Calculated properties

| Compound | Symmetry | System | Functional | Remark | Result |
|---|---|---|---|---|---|
| La6Ce3N10 | R3m | interstitial He | DFT (r2SCAN) | - | binding energy of a single interstitial He atom -1.18 eV; ΔV_rel(He_i) 2.9 Å3; change in total magnetic moment of the cell on adding one He atom 0.00 μ_B |
| tetragonal ScCu4P2 | P42/mnm, #136 | point defect He(i) | DFT (r2SCAN) | in a cell of 28 atoms | binding energy of a single interstitial He atom -2.80 eV; ΔV_rel(He_i) 6.6 Å3 |
| monoclinic LuHf2Ta4N8 | P2/m, #10 | point defect He(i) | DFT (r2SCAN) | - | binding energy of a single interstitial He atom -0.56 eV; ΔV_rel(He_i) 1.8 Å3; change in total magnetic moment of the cell on adding one He atom 0.00 μ_B |
| MoNiP8 | P-31c | interstitial He | DFT (r2SCAN) | - | binding energy of a single interstitial He atom -2.54 eV; ΔV_rel(He_i) 7.2 Å3; change in total magnetic moment of the cell on adding one He atom 0.00 μ_B |
| tetragonal sodium orthovanadate (Na3VO4) | I-42m, #121 | point defect He(i) | DFT (r2SCAN) | in a cell of 16 atoms | binding energy of a single interstitial He atom -0.44 eV; ΔV_rel(He_i) 4.1 Å3 |
| monoclinic Mg2MoO5 | C2/m, #12 | point defect He(i) | DFT (r2SCAN) | - | binding energy of a single interstitial He atom -0.09 eV; ΔV_rel(He_i) 3.4 Å3; change in total magnetic moment of the cell on adding one He atom 0.00 μ_B |
| tetragonal Zr4CN | I41md, #109 | point defect He(i) | DFT (r2SCAN) | in a cell of 12 atoms | binding energy of a single interstitial He atom -2.38 eV; ΔV_rel(He_i) 2.9 Å3 |
| trigonal Lu2Hf2N | P-3m1, #164 | point defect He(i) | DFT (r2SCAN) | - | binding energy of a single interstitial He atom -2.07 eV; ΔV_rel(He_i) 6.7 Å3; change in total magnetic moment of the cell on adding one He atom -0.64 μ_B |
| Zr3Zn3N | Fd-3m | interstitial He | DFT (r2SCAN) | - | binding energy of a single interstitial He atom -2.72 eV; ΔV_rel(He_i) 3.0 Å3; change in total magnetic moment of the cell on adding one He atom 0.00 μ_B |
| rhombohedral Zr5Ge4 | R3, #146 | point defect He(i) | DFT (r2SCAN) | - | binding energy of a single interstitial He atom -0.69 eV; ΔV_rel(He_i) 2.7 Å3; change in total magnetic moment of the cell on adding one He atom 0.00 μ_B |
| tetragonal KRh5P3 | P4/nmm, #129 | point defect He(i) | DFT (r2SCAN) | - | binding energy of a single interstitial He atom -0.28 eV; ΔV_rel(He_i) 8.3 Å3; change in total magnetic moment of the cell on adding one He atom 0.00 μ_B |
| orthorhombic AcW4Mo2N9 | Cmcm, #63 | point defect He(i) | DFT (r2SCAN) | - | binding energy of a single interstitial He atom -0.31 eV; ΔV_rel(He_i) 0.9 Å3; change in total magnetic moment of the cell on adding one He atom 0.00 μ_B |